Calculated properties

Task: estimate the r2SCAN result for interstitial O in amorphous InGaZnO4 of low density (4.75 g/cm³) (charge -2, as an oxide ion, with O bonded to Ga at 1.75 Å, In at 2.00 Å) (remark: a learned potential made the glass).
Answer: highest harmonic wavenumber of the defect's atoms, with the host held 802 cm-1 and Bader charge of that O -1.27 e

Q: What does rev-vdW-DF2//r2SCAN+rVV10 give for the removal of one surface atom as H2O(g) on (101) surface of anatase TiO₂, initially clean, following adsorption of 3.4 HBr nm⁻² (1.16 nm² slab cell) (remark: not checked against measurements; an upper bound)?
A: The removal energy (at the easiest site found, with any ligands taken from the surface) is 1.27 eV.

Task: estimate the RPBE//rev-vdW-DF2 result for adsorbed H₂ on the Si-terminated (011) facet of PtSi (axes chosen so that b < a < c) (remark: the same calculation in rev-vdW-DF2 missed its lab check).
Answer: adsorption energy (negative if bound) 0.01 eV

Q: What does PBEsol give for the FCC Rh (111) / C2/m CuAl (010) heterostructure (from bottom to top, interface supercell of 11:1 surface cells, strain no more than 2.4%, close-packed rows 5° off those of the crystal before) (remark: the same calculation in r2SCAN missed its lab check; an idealized interface; a lower structure may exist)?
A: The work of adhesion (between the lower Rh and the upper CuAl) is 4.37 J/m².

Task: estimate the RPBE result for B solute at the Σ3 (112)[11̄0] STGB in fcc Rh (area per solute atom of 0.71 nm²) (remark: the same calculation in r2SCAN missed its lab check).
Answer: segregation energy from an interstitial site in bulk Rh (negative if bound) (most stable site) -0.95 eV

Q: What does scalar-relativistic r2SCAN give for an isolated pair of neutral As and Rb atoms (lowest electronic state found, spin-unrestricted)?
A: The net number of unpaired spins (0.3 Å apart) is 2, the net number of unpaired spins (0.35 Å apart) is 2, the net number of unpaired spins (0.4 Å apart) is 2, the net number of unpaired spins (0.45 Å apart) is 2, the net number of unpaired spins (0.5 Å apart) is 2 and the net number of unpaired spins (0.6 Å apart) is 4.

Q: What does transition-state theory on optB88-vdW//r2SCAN+rVV10 give for SnCl4 adsorbed on H-passivated Ge(100)-2×1 with each dimer atom bonded to one H (in-plane cell area 1.28 nm²) (remark: not checked against measurements)?
A: The Arrhenius activation energy of molecular desorption (250 °C) is 0.42 eV, the log10 of the rate constant of molecular desorption in s⁻¹ (150 °C) is 11.0, the log10 of the rate constant of molecular desorption in s⁻¹ (250 °C) is 11.9, the log10 of the rate constant of molecular desorption in s⁻¹ (350 °C) is 12.6 and the log10 of the rate constant of molecular desorption in s⁻¹ (450 °C) is 13.0.

Q: What does HSE06 on r2SCAN geometries give for As on Ga's site at the Ga core of the Frank partial of vacancy type in GaAs (F-43m) (Burgers vector 1/3⟨111⟩, line along ⟨110⟩, fault plane (111), lowest core structure found, one defect per 16.0 Å of line) (remark: not checked against measurements)?
A: The most stable charge state (at the core, Fermi level at mid-gap) is 0.00 e, the most stable charge state (in the bulk, Fermi level at mid-gap) is 1 e, the transition level above the bulk valence band (+2/0, at the core) is 0.31 eV, the transition level above the bulk valence band (0/-2, at the core) is 0.78 eV, the transition level above the bulk valence band (+2/+1, in the bulk) is 0.50 eV and the transition level above the bulk valence band (+1/0, in the bulk) is 0.86 eV.